Simulation summary

formula  symmetry  system  theory  remark  result
ordered Hf₀.₅Zr₀.₅O₂  #7  V_O-C_O, chemically ordered alloy, most stable configuration at every charge state  r2SCAN  its two charges lie on unlike sites or axes; not checked against measurements  transition level above valence band (0/-2) 3.62 eV; pressure coefficient of the transition level's height above the valence band (0/-2) 6 meV/GPa; pressure coefficient of the transition level's depth below the conduction band (0/-2) 7 meV/GPa
Cu₂O(100) with 5.6 bridging OH per 100 Å² (model for the native oxide on copper)  -  HfCl4 adsorbed on a full inhibitor layer of 3-hexyne (bound by hexyne + H* → C6H11*; 2.8 per nm²), less one molecule per cell,, in-plane cell area 1.43 nm², pressure of the gas 10 Pa  transition-state theory on rev-vdW-DF2//r2SCAN+rVV10  not checked against measurements; with estimated vibrations  log10 of the equilibrium fractional coverage by the intact molecule, ignoring reactions (250 °C) -3.7
reaction Mo(cyclo[CCHCHCHCHCH])* → Mo* + cyclo[CCHCHCHCHCH]* on Si-terminated tetragonal MoSi2(112)  -  -  harmonic transition-state theory on RPBE//rev-vdW-DF2  DFT didn't follow the whole path  log10 of the forward rate constant in s⁻¹ (200 °C) -4.3; log10 of the forward rate constant in s⁻¹ (300 °C) -1.2; log10 of the forward rate constant in s⁻¹ (400 °C) 1.1; log10 of the backward rate constant in s⁻¹ (300 °C, per site at unit coverages) 5.4
ZnO (zinc monoxide)  #186  1/3[1̄21̄0](101̄0) slip, cut between adjacent atomic planes with a spacing of 1.87 Å  r2SCAN  not checked against measurements  unstable stacking fault energy (relaxed only along the normal) 1151 mJ/m²; fraction of the slip at the energy's maximum (relaxed only along the normal) 0.5; greatest restoring stress (relaxed only along the normal) 12.05 GPa
amorphous InGaZnO4  -  O atom (bonded to 1 In and 3 Zn at 1.85 to 2.24 Å), defect-free, quenched sample 4  LAK on r2SCAN geometries  such values missed their lab check; a learned potential made the glass  quadrupole coupling C_Q of ¹⁷O 2.88 MHz
surface reaction CH₃CCH* + O* ⟶ CH₃CC* + OH* on the Mo(321) slab  -  -  RPBE//rev-vdW-DF2  not checked against measurements  reaction energy (each species adsorbed separately) 0.48 eV
polar orthorhombic (Pca21) ZrO2 with Lu on 12.5% of the cation sites and Nb on 12.5% of the cation sites  -  stress-free, one quasi-random Zr24Lu4Nb4O64 cell, uniform polarization reversal through the tetragonal structure  r2SCAN+rVV10  -  mean travel of the anions relative to the cations 0.571 Å; effective charge of an anion over its travel -1.98 e
3-atom Ti cluster on bare TiN(111), ending in Ti  -  putative global minimum, unreacted with the surface  RPBE  the same calculation in r2SCAN+rVV10 missed its lab check; the slab's magnetism may be an artefact  energy per atom relative to the bulk metal 0.35 eV; binding energy per atom against free atoms (positive if bound) 4.46 eV
gaseous propionic acid (EtCOOH)  -  O atom (bonded to H and C), isolated molecule  HSE06 ΔSCF on r2SCAN+rVV10 geometries  -  core-level O 1s binding energy (from the vacuum level, calibrated to one measured line) 540.02 eV; core-level O 1s binding-energy shift (relative to O bonded to 2 H in gaseous H2O) 0.12 eV
OH-terminated amorphous SiO₂ (4.1 OH nm⁻²)  -  RuO4 adsorbed on a full inhibitor layer of octylphosphonic acid (bound by OctPO3H2 + OH* → PC8H18O3* + H2O; 4.1 per nm²), less one molecule per cell,, 1.45 nm² supercell  r2SCAN+rVV10  not checked against measurements; one patch of a glass that a learned potential made; the reference layer relaxed to a lower form; the slab has a lower form  molecular adsorption energy (negative if bound) -0.61 eV
amorphous In-Zn oxide (In:Zn = 1:3)  -  O atom (neighbours In at 2.05 Å (which has 6 O), In at 2.08 Å (4 O), In at 2.16 Å (6 O); 2.49 Å from the defect) at an O vacancy holding two H (charge +1; as two H on metals; the missing O was bonded to 1 In and 3 Zn; nearest metals In at 1.9 Å, Zn at 2.1 Å, Zn at 2.2 Å, Zn at 2.4 Å and In at 3.3 Å)  HSE06 on r2SCAN geometries  a learned potential made the glass; the structure isn't a minimum in HSE06; this form is never the stable one in HSE06  net s spin on the atom (in its PAW sphere) 0.002 electrons; net p spin on the atom (in its PAW sphere) 0.051 electrons
fluorinated monoclinic HfO₂(1̄11) with a surface F density of 18.3 × 10¹⁴ cm⁻²  -  C atom (bonded to 3 H and Si; one of 3 alike) of intact adsorbed SiMe3(NMe2), areal coverage of 0.76 per square nanometer  r2SCAN ΔSCF on r2SCAN+rVV10 geometries  not checked against measurements; the surface is metastable, as it has a lower form; a bond of the surface opens  core-level C 1s binding-energy shift (relative to C bonded to 3 H and Si in gaseous SiMe3(NMe2)) 1.59 eV; initial-state part of the C 1s shift (relative to C bonded to 3 H and Si in gaseous SiMe3(NMe2)) 2.49 eV; final-state (screening) part of the C 1s shift (relative to C bonded to 3 H and Si in gaseous SiMe3(NMe2)) -0.90 eV